Calculated properties

According to MS2, WTiSi₄ (F222, no. 22) has an electronic density of states near the Fermi level (within about 0.2 eV) of 0.289 states/eV per atom.
According to LDA, zinc blende BiGa has an electronic density of states near the Fermi level (within about 0.2 eV) of 0.101 states/eV per atom, an isotropic shear modulus μ (Hill approximation) of 22.76 GPa, an E_Hill of 58.56 GPa, a second-order elastic constant C11 of 66.00 GPa, a second-order elastic constant C12 of 35.62 GPa and a second-order elastic constant C44 of 29.85 GPa.
According to PBE, Sn₂ScSrSi₂ (Amm2, no. 38) (-1% (001) biaxial strain) has an electronic density of states near the Fermi level (within about 0.2 eV) of 0.443 states/eV per atom.
According to LAK, V₂CO (R3̄m, no. 166) (-1.5% (0001) biaxial strain) has an electronic density of states near the Fermi level (within about 0.2 eV) of 0.469 states/eV per atom and an average Fermi velocity of 4.317 10⁵ m/s.
At the PBEsol level, Ge (Ia-3) shows an electronic density of states near the Fermi level (within about 0.2 eV) of 0.190 states/eV per atom, an isotropic shear modulus μ (Hill approximation) of 38.75 GPa, an E_Hill of 96.55 GPa, an energy relative to the diamond cubic phase of 112.8 meV/atom, a S-wave velocity of the polycrystalline material of 2.631 km/s and a θD from the mean sound velocity of 312.4 K. As measured, Ge (Fd-3m) has a shear modulus of 54.8 GPa, a Young's modulus of 133 GPa (single crystal, 298 K, whisker, along its axis), a transverse speed of sound of 3.18 km/s (298 K, quasi-isotropic) and a Debye temperature of 374 K.
At the AM05 level, NiPd₂PtGe₄ (Pm, no. 6) (-4.5% (001) biaxial strain) shows an electronic density of states near the Fermi level (within about 0.2 eV) of 0.359 states/eV per atom, an E(ε) − E(0) of 41.68 meV/atom and an average in-plane normal stress (+ tensile, − compressive) of -9.539 GPa.
According to WC, MoHfCN (P3m1, no. 156) (+1.5% (0001) biaxial strain) has an electronic density of states near the Fermi level (within about 0.2 eV) of 0.417 states/eV per atom, an average Fermi velocity of 3.859 10⁵ m/s, an E(ε) − E(0) of 9.813 meV/atom and an average in-plane normal stress (+ tensile, − compressive) of 8.766 GPa.
At the r²SCAN+rVV10 level, GaAgSeTe (Cm, no. 8) (-2.4% strain along [001], no Poisson relaxation) shows an electronic density of states near the Fermi level (within about 0.2 eV) of 0.350 states/eV per atom and an average Fermi velocity of 6.865 10⁵ m/s.
At the WC level, Cd₂Rh (P4/mmm, no. 123) (+1.6% (001) biaxial strain) shows an electronic density of states near the Fermi level (within about 0.2 eV) of 0.399 states/eV per atom, an average Fermi velocity of 6.939 10⁵ m/s, an E(ε) − E(0) of 4.542 meV/atom and an average in-plane normal stress (+ tensile, − compressive) of 2.159 GPa.
According to LDA, InGaAsSb (R3m) (-1% biaxial strain in the (0001) plane) has an electronic density of states near the Fermi level (within about 0.2 eV) of 0.117 states/eV per atom, an E(ε) − E(0) of 1.891 meV/atom and an average in-plane normal stress (+ tensile, − compressive) of -1.046 GPa.
According to r2SCAN, RuZrPbSrO₆ (Pmmm, no. 47) (at the lattice parameters of BaSrZrRuO₆) (remark: doubtful) has an electronic density of states near the Fermi level (within about 0.2 eV) of 0.182 states/eV per atom, an electron spin polarization in an energy window around EF of -99.85 % and a max. atomic spin moment ms of 1.439 μB.
At the vdW-DF level, Zn₄PbSe₅ (I4/mmm, no. 139) (P = 4 GPa) shows an electronic density of states near the Fermi level (within about 0.2 eV) of 0.146 states/eV per atom.